First-principles data

Crystal  Symmetry  System  Theory  Remark  Result  lab value
orthorhombic CsHg$_{2}$InSe$_{4}$  I222  -  r2SCAN+rVV10  -  formation energy -0.69 eV/atom  -
orthorhombic Zr$_{2}$CoSi$_{2}$  Immm  -  HSE  -  formation energy -0.82 eV/atom  -
orthorhombic Ti$_{4}$PSb$_{3}$  Cmmm  -  PBEsol+SOC  -  density of states within about 0.2 eV of the Fermi level 0.586 states/eV per atom  -
CaAuNiGe2  I-4m2  -  r2SCAN+rVV10  -  density of states within about 0.2 eV of the Fermi level 0.525 states/eV per atom  -
rhombohedral zinc zirconate  R$\bar{3}$  -  GGA-PBEsol  -  shear modulus (Hill average) 38.84 GPa; Young's modulus (Hill average) 108.1 GPa; elastic constant C11 289.4 GPa; elastic constant C12 170.2 GPa; elastic constant C13 99.69 GPa  -
cubic ZrFe$_{4}$Au  F$\bar{4}$3m  ε$_{biax}$ = -1.5% in the (001) plane, all other strains zero  HISS  -  density of states within about 0.2 eV of the Fermi level 0.413 states/eV per atom; spin polarisation near the Fermi level 13.69 %; largest spin moment on one atom 3.070 μB; energy relative to the unstrained cell 6.260 meV/atom; mean in-plane stress, positive in tension -4.798 GPa  -
orthorhombic YScPdCu  Amm2  -  r2SCAN+SOC  -  volume 20.1 Å³/atom  -
tetragonal CaPt$_{3}$Si  I4mm  -  LDA  -  volume 17.2 Å³/atom  -
monoclinic GaAlAs$_{2}$  Cm  -  GFN1-xTB (tight binding)  -  volume 22.8 Å³/atom  -
KCdCl2Br  P4/mmm  -  rSCAN  doubtful  hole mass (harmonic mean over directions) 0.564 m_e  -
triclinic Y$_{3}$ScS$_{8}$  P1  -  GGA-PBEsol  -  mean electronic relative permittivity 7.796; long-wavelength refractive index (mean over directions) 2.792  -
rhombohedral RbAu$_{3}$Si  R3m  +1% equibiaxial strain in (11$\bar{2}$0)  GGA-PBEsol  -  lowest optical phonon at the zone centre (negative if imaginary) 15.22 cm⁻¹  -
orthorhombic InSnSb$_{2}$  Cmmm  -  mBEEF  -  formation energy 0.02 eV/atom  -
tetragonal Sr$_{4}$BiTe$_{2}$Br  I4/mmm  -  GAM  doubtful  mean electronic relative permittivity 6.779; long-wavelength refractive index (mean over directions) 2.604  -
rhombohedral lanthanum aluminum oxide  R$\bar{3}$c  [1$\bar{1}$00] axis strained uniaxially by +2.4%  r2SCAN50+SOC  -  calculated smallest direct gap 8.196 eV  unstrained LaAlO3 (perovskite, R-3c): band gap = 5.6 eV
L10 TaIr  -  -  WC  -  density of states within about 0.2 eV of the Fermi level 0.724 states/eV per atom; mean Fermi velocity 6.486 10⁵ m/s  -
rhombohedral Ti$_{2}$YS  R3m  at the lattice parameters of Ti$_{2}$InS  SevenNet-l3i5 (machine-learned potential)  -  lowest optical phonon at the zone centre (negative if imaginary) 65.69 cm⁻¹  -
tetragonal Cu$_{2}$IrMg  P4/mmm  -  GGA-PBEsol  -  density of states within about 0.2 eV of the Fermi level 0.537 states/eV per atom; mean Fermi velocity 5.013 10⁵ m/s; shear modulus (Hill average) 65.11 GPa; Young's modulus (Hill average) 172.5 GPa; elastic constant C11 214.9 GPa; elastic constant C12 122.8 GPa  -
monoclinic Mg$_{2}$ZnCd$_{3}$Se$_{3}$Te$_{3}$  Cm  -  r2SCAN+rVV10  doubtful: it includes the strain energy of another functional's geometry  formation energy -0.80 eV/atom  -
tetragonal Zn$_{3}$Al$_{2}$  I4/mmm  -  PET-OMAD-S (machine-learned potential)  -  shear modulus (Hill average) 20.88 GPa; Young's modulus (Hill average) 57.80 GPa; elastic constant C11 114.3 GPa; elastic constant C12 82.99 GPa; elastic constant C13 52.82 GPa; elastic constant C33 141.4 GPa  -
tetragonal NbTiC  P4/nmm  -  PET-MAD-S 1.6 (machine-learned potential)  -  shear modulus (Hill average) 114.8 GPa; Young's modulus (Hill average) 284.6 GPa; elastic constant C11 348.7 GPa; elastic constant C12 146.7 GPa; elastic constant C13 103.0 GPa; elastic constant C33 261.3 GPa  -
orthorhombic Cs$_{3}$RbCl$_{4}$  Cmmm  -  PET-OMat-S (machine-learned potential)  -  formation energy -2.11 eV/atom  -
AlTaO4  P2/c  -  GGA-PBEsol  without LO-TO splitting  highest zone-center phonon 845 cm-1  -
monoclinic Cs$_{3}$TlIn$_{2}$O$_{6}$  C2/m  -  LDA  doubtful: it includes the strain energy of another functional's geometry  formation energy -1.62 eV/atom  -